Within r2SCAN+rVV10, BaLiN (P2_13, no. 198) is found to have a shear elastic modulus of 24 GPa and a modulus of elasticity of 60 GPa.

Within r2SCAN+U, CrMgO7P2 (P-1, no. 2) is found to have a V/N of 11 Å³ per atom.

Within r²SCAN, Pd4ZnAl3 (P4/mmm) is found to have a photon-energy span of the hyperbolic band of 0.00 eV, a metric chroma (C*) of 43, a CIE L* of 83, an a* value of 6, a color coordinate b* of 43 and a lowest plasma energy ħω_p over all polarisations of 7.21 eV.

NaPrSnSe3 (Imm2) was studied in HSE (remark: 4f levels left out), where its calculated electronic band gap equals 1.7 eV.

AsF6Hg2 (I4/mmm, no. 139) was studied in r2SCAN+rVV10, where its calculated electronic band gap equals 0.0 eV.

Within r²SCAN, B4NiV4 (C2/m, no. 12) is found to have an enthalpy of formation of -0.8 eV per atom.

Ag2CuTaTe4 (P-42m, no. 111) (temperature: 300) was studied in r²SCAN, where its LTC in the direction of easiest heat flow at 300 K from the phonon Boltzmann equation at the r2SCAN level equals 3.18 W/(m K), its direction-averaged phonon thermal conductivity of the isotopically pure crystal at 300 K from the Boltzmann transport equation with r2SCAN equals 2.65 W/(m K), its Γ_4ph/Γ_total of heat-carrying phonons at 300 K (r2SCAN, BTE) equals 16.5 %, its phonon MFP at 50% of cumulative κL at 300 K from the Boltzmann transport equation with r2SCAN equals 117.8 nm, its r2SCAN phonon thermal conductivity in the a direction at 300 K from Boltzmann transport theory equals 2.36 W/(m K) and its lattice thermal cond. κ_latt ∥ b (T = 300 K, r2SCAN, Boltzmann eq.) equals 2.36 W/(m K).

HfO4Ra2 (I4/mmm, no. 139) was studied in G0W0 with spin-orbit coupling, where its calculated electronic band gap equals 5.2 eV.